Calculated properties

indium (In) (I4/mmm), bct, (011)[11-1] shear, other stress components relaxed by DFT-r2SCAN (remark: in r2SCAN the structure is unstable, or nearly so, even before it's strained) → d_min(In–In) at peak stress (neighbor pairs of the unstrained lattice) 3.27 Å, longest In–In bond length at peak stress (bonds as defined in the unstrained crystal) 3.38 Å